First-principles data

Task: estimate the r2SCAN+rVV10 result for AgMn2SnSe4 in I-42m.
Answer: bulk modulus 50 GPa

Task: estimate the r2SCAN+rVV10 result for C2H5AgN2O5 in No. 4.
Answer: calculated band gap 2.86 eV

Task: estimate the r2SCAN+rVV10 result for monoclinic Zn<sub>2</sub>PuBr<sub>8</sub> in C2/m, #12.
Answer: energy above hull 77 meV/atom, cohesive energy 2.91 eV/atom, density 4.89 g/cm³ and formation energy with spin-orbit coupling -1.203 eV/atom

Q: What does r²SCAN give for tetragonal ZnBeSe<sub>2</sub> in P-4m2, #115?
A: The bulk modulus is 72 GPa.